PBE predicts that CaMg2BN3 (P4/mmm) has a volume of 13 Å³/atom.